Simulation summary

crystal & case & functional & remark & reverse activation barrier from the separately adsorbed products [eV] & energy of the transition state relative to the gas-phase reactant [eV] \\
\hline
elementary step Si$_{3}$H$_{8}$* → SiH$_{3}$SiHSiH$_{3}$* + H* on the Si-terminated (110) surface of Mo$_{3}$Si at a preadsorbed Si coverage of 8.9 nm⁻² & slab area 1.35 × 10⁻¹⁴ cm² per cell & RPBE//rev-vdW-DF2 & the barrier may be too low, as DFT didn't follow the whole path & 1.73 & 0.99 \\